Calculated properties

B4 N3 Nb3 Ta2 [P6̄m2]; r²SCAN; density 10.07 g/cm³; energy above competing phases 118 meV/atom; cohesive energy 7.19 eV/atom; states at Fermi level 0.30 per eV per atom
PbLuO2F [Pnma]; r2SCAN+rVV10; density 8.92 g/cm³; cohesive energy 5.76 eV/atom
Sb2TeSe2 [Pm]; r2SCAN+rVV10; density 5.81 g/cm³; energy above competing phases 19 meV/atom; cohesive energy 2.92 eV/atom
H6 Mg3 Os1 [P6₃/mmc]; r²SCAN; density 4.30 g/cm³; energy above competing phases 117 meV/atom; cohesive energy 2.97 eV/atom
monoclinic samarium(III) oxide; HSE06; density 7.76 g/cm³; energy above competing phases 31 meV/atom [lab value: density = 7.43 g/cm³ (monoclinic)]
ErTl3 [Pm-3m]; PBE; density 12.00 g/cm³; energy above competing phases -10 meV/atom; states at Fermi level 0.52 per eV per atom
Br2 I2 Th1 [Imma]; r2SCAN+rVV10; density 5.94 g/cm³; energy above competing phases 16 meV/atom; cohesive energy 4.12 eV/atom
cubic potassium hexafluoromanganate; PBE; density 2.79 g/cm³; energy above competing phases -55 meV/atom; cohesive energy 4.11 eV/atom [lab value: density = 2.891 g/cm³ (cubic, K2PtCl6 type, X-ray diffraction)]
Bi1 Ho3 N1 [Pm3̄m]; r²SCAN; density 10.95 g/cm³; states at Fermi level 0.69 per eV per atom
Br6 Cs2 Cu1 Rh1 [Fm3̄m]; r2SCAN+rVV10; density 5.44 g/cm³; energy above competing phases 42 meV/atom; cohesive energy 3.16 eV/atom
Br10 La6 Ni1 [P1̄]; r2SCAN+rVV10; density 4.82 g/cm³; energy above competing phases 36 meV/atom; cohesive energy 4.50 eV/atom
W1 Zn1 Zr1 [P4̄m2]; PBE; density 10.57 g/cm³; cohesive energy 5.35 eV/atom; states at Fermi level 0.82 per eV per atom